SevenNet-l3i5 (machine-learned potential) predicts that tetragonal Li4LuLa3O4 (space group I4mm) (remark: doubtful: it relaxed to a cell whose proportions differ from the given one's by over 8%) has a formation enthalpy of -1.8 eV/atom.
PET-OMat-S (machine-learned potential) predicts that monoclinic SnInAg10 (space group C2/m) has a formation enthalpy of 0.0 eV/atom.
PET-OMAD-S (machine-learned potential) predicts that CuHg2AlS4 (space group I-42m) has a formation enthalpy of -0.5 eV/atom.
DFT-PBEsol gives TiNb3B4 (space group Cm) a formation enthalpy of -0.9 eV/atom.
AM05 predicts that HfZrSn (space group P4/nmm) (remark: doubtful: it includes the strain energy of another functional's geometry) has a formation enthalpy of -0.4 eV/atom.
MACE-MPA-0 (machine-learned potential) gives tetragonal SnCd4Sb (space group P4/mmm) a formation enthalpy of 0.0 eV/atom.
vdW-DF2 predicts that Ca2Cd3ZnO6 (space group C2) (remark: doubtful: it includes the strain energy of another functional's geometry) has a formation enthalpy of -1.9 eV/atom.
SOGGA gives trigonal Cd5HgS2Te4 (space group P3m1) a formation enthalpy of -0.3 eV/atom.
SevenNet-0 (machine-learned potential) gives HfTiSe4 (space group P2/m) (remark: doubtful: it includes the strain energy of another functional's geometry) a formation enthalpy of -1.2 eV/atom.
DFT-PBEsol predicts that Hg3ZnTe4 (space group Pm) has a formation enthalpy of -0.2 eV/atom.
RPA@r²SCAN gives Pd3Cd2 (space group I4/mmm) a formation enthalpy of -0.4 eV/atom.
BEEF-vdW predicts that CsRb3Fe2O4 (space group Amm2) (remark: doubtful: it includes the strain energy of another functional's geometry) has a formation enthalpy of -1.2 eV/atom.
RPA@r²SCAN predicts that AlB2-type NbB2 (space group P6/mmm) has a formation enthalpy of -0.7 eV/atom. In the lab, NbB2 (P6/mmm) shows a formation enthalpy of -251 kJ/mol (298 K).
rVV10 predicts that Hf2PtS6 (space group P-3m1) has a formation enthalpy of -1.3 eV/atom.
r²SCAN+rVV10 predicts that SnMn2S6 (space group P-3m1) has a formation enthalpy of -0.8 eV/atom.
DFT-HSE06 predicts that hexagonal CdHgSSe (space group P63mc) has a formation enthalpy of -0.5 eV/atom.
DFT (LDA) predicts that hexagonal TaTi5 (space group P-62m) has a formation enthalpy of 0.1 eV/atom.
DFT-r2SCAN gives tetragonal InAgCl4 (space group I-4) a formation enthalpy of -1.1 eV/atom.
PET-OMAD-S+D3(BJ) (machine-learned potential) gives CsNaLiP (space group R3m) a formation enthalpy of -0.4 eV/atom.
PBEsol+D3 gives CaGa2Te4 (space group Cccm) (remark: doubtful: it includes the strain energy of another functional's geometry) a formation enthalpy of -0.7 eV/atom.
DFT-r2SCAN gives tetragonal InZnZrHf (space group I4/mmm) a formation enthalpy of -0.3 eV/atom.
DFT-HSE06 predicts that tetragonal NiRh2TiB (space group P4/mmm) has a formation enthalpy of -0.6 eV/atom.
r²SCAN+D3(BJ)-ATM+SOC gives Li2AcGaSe3S (space group Cm) a formation enthalpy of -1.6 eV/atom.
DFT-HSE06 predicts that Ag2HgSnS4 (space group I-42m) has a formation enthalpy of -0.3 eV/atom.
DFT-HSE06 gives monoclinic ZnHg3SeTe3 (space group Pm) a formation enthalpy of -0.4 eV/atom.
AM05 gives rhombohedral CdGeN2 (space group R-3m) a formation enthalpy of 0.6 eV/atom.
DFT-PBEsol gives monoclinic Na2RbSbSeS3 (space group Cm) a formation enthalpy of -0.8 eV/atom.
rVV10 predicts that trigonal VWSe2Te2 (space group P3m1) has a formation enthalpy of -0.3 eV/atom.
DFT (LDA) predicts that tetragonal In5IrLa (space group P4/mmm) has a formation enthalpy of -0.5 eV/atom.
DFT (LDA) gives tetragonal LiBSe2 (space group I-42d) a formation enthalpy of -0.6 eV/atom.
PET-OMat-S (machine-learned potential) predicts that hexagonal Lu2TeSeH2 (space group P-6m2) ((1+1) SL) has a formation enthalpy of -1.2 eV/atom.
DFT-HSE06 predicts that BaRu (space group P63/mmc) (remark: doubtful: it includes the strain energy of another functional's geometry) has a formation enthalpy of 0.4 eV/atom.